Computed values

According to r2SCAN+rVV10, the etch step *RuCl2 + *Cl → RuCl3(g) (the Ru is an adatom, and takes Cl from the terrace) on Ru(10$\bar{1}$0) with a terrace Cl coverage of 1.1 nm⁻² (0.92 nm² cell) (remark: its electronic state is in doubt; r2SCAN+rVV10's magnetism here may be an artefact) has a Ru-Cl distance at the transition state (a bond that the reaction forms) of 3.31 Å, a Ru-Cl distance at the transition state (a bond that the reaction breaks) of 3.49 Å and a lower bound on the transition state's imaginary frequency of 67 cm-1.